formula	space group	system	functional	remark	result
MoSi$_2$	I4/mmm, No. 139	free-standing 0.78 nm thick (001) film, 6-atomic-layer slab, both surfaces Si-terminated, unrelaxed spacing of 1.29 Å to the subsurface Mo layer, ordered O adlayer (9.7 atoms/nm²) on the top surface, T = 300 K, transport along [110]	RPBE on rescaled r2SCAN geometries	not checked against measurements; partly reconstructed from the ideal cut	ballistic conductance per width (Fermi level shifted by -0.2 eV) 4.17 G₀/nm; ballistic conductance per width (Fermi level shifted by -0.1 eV) 3.52 G₀/nm; ballistic conductance per width (Fermi level shifted by +0.1 eV) 3.15 G₀/nm; ballistic conductance per width (Fermi level shifted by +0.2 eV) 4.67 G₀/nm
AlIr	Pm$\bar{3}$m, No. 221	free-standing 1.06 nm thick (110) film, 5 atomic planes, ordered array of 7.9 N adatoms per nm² on the upper surface, at 300 K, current flow in the [1$\bar{1}$0] direction	RPBE on rescaled r2SCAN geometries	not checked against measurements	ballistic conductance per width 5.60 G₀/nm; ballistic conductance per cross-sectional area 0.405 ×10¹⁵ S/m²; ratio to the bulk's ballistic conductance per area 1.26; ratio to the bulk's conductivity (at the same constant relaxation time) 0.898; ratio to the clean film's ballistic conductance (along the same crystal direction) 0.767
Ir	Fm-3m	free-standing 3 nm thick (110) film, 22 atomic layers, 300 K, current along [1-10]	PBEsol on rescaled r2SCAN geometries	not checked against measurements	ballistic conductance per width 59.0 G₀/nm; ballistic conductance per cross-sectional area 1.53 ×10¹⁵ S/m²; ratio to the bulk's ballistic conductance per area 0.751; ratio to the bulk's conductivity (at the same constant relaxation time) 0.606
AlRh	Pm$\bar{3}$m, No. 221	free-standing 1.89 nm thick (110) film, d = 9 ML, current parallel to [1$\bar{1}$0], T = 300 K	RPBE on rescaled r2SCAN geometries	not checked against measurements	ballistic conductance per width (Fermi level shifted by -0.2 eV) 8.60 G₀/nm; ballistic conductance per width (Fermi level shifted by -0.1 eV) 8.16 G₀/nm; ballistic conductance per width (Fermi level shifted by +0.1 eV) 9.33 G₀/nm; ballistic conductance per width (Fermi level shifted by +0.2 eV) 11.2 G₀/nm
Mo	Im-3m	free-standing 0.67 nm thick (110) film, 3 atomic layers, with 7.1 N atoms/nm² adsorbed in an ordered layer on the top face, 300 K, current along [001]	r²SCAN	not checked against measurements	ballistic conductance per width (Fermi level shifted by -0.2 eV) 8.64 G₀/nm; ballistic conductance per width (Fermi level shifted by -0.1 eV) 8.26 G₀/nm; ballistic conductance per width (Fermi level shifted by +0.1 eV) 7.82 G₀/nm; ballistic conductance per width (Fermi level shifted by +0.2 eV) 7.46 G₀/nm
Pt	Fm-3m	free-standing 0.45 nm thick (111) film, 2 atomic layers, 300 K, current along [10-1]	r2SCAN on rescaled PBEsol geometries	not checked against measurements	ballistic conductance per width 11.9 G₀/nm; ballistic conductance per cross-sectional area 2.02 ×10¹⁵ S/m²; ratio to the bulk's ballistic conductance per area 0.996; ratio to the bulk's conductivity (at the same constant relaxation time) 0.938
WC	P$\bar{6}$m2, No. 187	free-standing 2.41 nm thick (0001) film, 17 atomic planes, both outermost planes W, [11$\bar{2}$0] transport at 300 K	r²SCAN	not checked against measurements	ballistic conductance per width 9.54 G₀/nm; ballistic conductance per cross-sectional area 0.306 ×10¹⁵ S/m²; ratio to the bulk's ballistic conductance per area 1.16; ratio to the bulk's conductivity (at the same constant relaxation time) 1.14
TaAs	I4$_1$md, No. 109	free-standing 1.76 nm thick (001) film, at 300 K, transport along the less conducting in-plane <100> axis, 12 atomic planes, top and bottom surfaces differ, upper one terminated by Ta	r²SCAN	not checked against measurements; magnetic here, unlike the bulk, perhaps spuriously	ballistic conductance per width (Fermi level shifted by -0.2 eV) 7.19 G₀/nm; ballistic conductance per width (Fermi level shifted by -0.1 eV) 6.09 G₀/nm; ballistic conductance per width (Fermi level shifted by +0.1 eV) 4.22 G₀/nm; ballistic conductance per width (Fermi level shifted by +0.2 eV) 3.77 G₀/nm
Al	Fm$\bar{3}$m, No. 225	free-standing 1.15 nm thick (111) film, 5 atomic planes, ordered array of 7.3 O adatoms per nm² on the upper surface, at 300 K, current flow in the [10$\bar{1}$] direction	r²SCAN	not checked against measurements	ballistic conductance per width (Fermi level shifted by -0.2 eV) 12.1 G₀/nm; ballistic conductance per width (Fermi level shifted by -0.1 eV) 12.8 G₀/nm; ballistic conductance per width (Fermi level shifted by +0.1 eV) 13.1 G₀/nm; ballistic conductance per width (Fermi level shifted by +0.2 eV) 13.5 G₀/nm
NiSi	Pnma, No. 62	free-standing 0.84 nm thick (001) film, 12-atomic-layer slab, both surfaces Si-terminated, unrelaxed spacing of 0.59 Å to the subsurface Ni layer, ordered H adlayer (5.9 atoms/nm²) on the top surface, T = 300 K, transport along [100]	RPBE on rescaled r2SCAN geometries	not checked against measurements	ballistic conductance per width (Fermi level shifted by -0.2 eV) 3.77 G₀/nm; ballistic conductance per width (Fermi level shifted by -0.1 eV) 4.51 G₀/nm; ballistic conductance per width (Fermi level shifted by +0.1 eV) 3.32 G₀/nm; ballistic conductance per width (Fermi level shifted by +0.2 eV) 3.46 G₀/nm
RuAl	Pm-3m	free-standing 2.32 nm thick (110) film, 11 atomic layers, 300 K, current along [1-10]	PBEsol on rescaled r2SCAN geometries	not checked against measurements; functionals differ widely on its moments	ballistic conductance per width (Fermi level shifted by -0.2 eV) 30.2 G₀/nm; ballistic conductance per width (Fermi level shifted by -0.1 eV) 28.9 G₀/nm; ballistic conductance per width (Fermi level shifted by +0.1 eV) 25.5 G₀/nm; ballistic conductance per width (Fermi level shifted by +0.2 eV) 22.4 G₀/nm
CoSi$_2$	Fm$\bar{3}$m, No. 225	free-standing 0.75 nm thick (110) film, d = 4 ML, current parallel to [1$\bar{1}$0], T = 300 K	PBEsol on rescaled r2SCAN geometries	not checked against measurements	ballistic conductance per width (Fermi level shifted by -0.2 eV) 6.41 G₀/nm; ballistic conductance per width (Fermi level shifted by -0.1 eV) 6.29 G₀/nm; ballistic conductance per width (Fermi level shifted by +0.1 eV) 7.81 G₀/nm; ballistic conductance per width (Fermi level shifted by +0.2 eV) 7.06 G₀/nm
Cu	Fm$\bar{3}$m, No. 225	free-standing 1.14 nm thick (110) film, d = 9 ML, current parallel to [1$\bar{1}$0], T = 300 K	r²SCAN	not checked against measurements	ballistic conductance per width (Fermi level shifted by -0.2 eV) 17.2 G₀/nm; ballistic conductance per width (Fermi level shifted by -0.1 eV) 17.5 G₀/nm; ballistic conductance per width (Fermi level shifted by +0.1 eV) 17.0 G₀/nm; ballistic conductance per width (Fermi level shifted by +0.2 eV) 17.1 G₀/nm
NiSi$_2$	Fm$\bar{3}$m, No. 225	free-standing 4.97 nm thick (111) film, atomic layers: 48, termination: Si on Ni (both faces), unrelaxed first interlayer spacing: 0.78 Å, temperature: 300 K, current direction: [1$\bar{2}$1]	PBEsol on rescaled r2SCAN geometries	not checked against measurements	ballistic conductance per width (Fermi level shifted by -0.2 eV) 28.1 G₀/nm; ballistic conductance per width (Fermi level shifted by -0.1 eV) 30.2 G₀/nm; ballistic conductance per width (Fermi level shifted by +0.1 eV) 33.5 G₀/nm; ballistic conductance per width (Fermi level shifted by +0.2 eV) 36.0 G₀/nm
AlNi	Pm$\bar{3}$m, No. 221	free-standing 0.72 nm thick (100) film, thickness 5 atomic layers, two Al-terminated surfaces, plus an ordered top-side N adlayer, areal density 6.1 at./nm², T = 300 K, I ∥ [011]	RPBE on rescaled r2SCAN geometries	not checked against measurements	ballistic conductance per width (Fermi level shifted by -0.2 eV) 7.90 G₀/nm; ballistic conductance per width (Fermi level shifted by -0.1 eV) 7.42 G₀/nm; ballistic conductance per width (Fermi level shifted by +0.1 eV) 7.83 G₀/nm; ballistic conductance per width (Fermi level shifted by +0.2 eV) 7.54 G₀/nm
ScAl$_3$	Pm$\bar{3}$m, No. 221	free-standing 1.02 nm thick (100) film, thickness 5 atomic layers, two Al-terminated surfaces, plus an ordered top-side O adlayer, areal density 6 at./nm², T = 300 K, I ∥ [011]	r²SCAN	not checked against measurements	ballistic conductance per width (Fermi level shifted by -0.2 eV) 4.32 G₀/nm; ballistic conductance per width (Fermi level shifted by -0.1 eV) 5.00 G₀/nm; ballistic conductance per width (Fermi level shifted by +0.1 eV) 6.05 G₀/nm; ballistic conductance per width (Fermi level shifted by +0.2 eV) 6.03 G₀/nm